DFT results

Formula; System; Theory; Remark; ⁶⁷Zn NQCC (C_Q) [MHz]
amorphous Ga-Zn oxide (Ga:Zn = 1:1); Zn atom (bonded to 5 O at 1.94 to 2.16 Å), defect-free, quenched sample 8; r2SCAN with semicore states; "such values missed their lab check; a learned potential made the glass"; 19.8